| Crystal | System | Functional | Remark | Surface stress σs parallel to the 7.14 Å side of the cell (+ tensile, − compressive) [N/m] | in-plane surface stress normal to the 7.14 Å lattice vector (positive = tensile) [N/m] | Magnitude of the surface shear stress along the 7.14 Å cell edge [N/m] |
|---|---|---|---|---|---|---|
| unsupported (111) nanosheet comprising 2 cationic layers of orthorhombic Pca21-Hf0.5Zr0.5O2 | polar axis: c, ordering: alternate Hf and Zr planes, adsorbates per 45 Å²: 1 OH⁻ on positive face, 1 H⁺ on negative face | r2SCAN+rVV10 | not checked against measurements | 5.08 | 2.88 | 0.14 |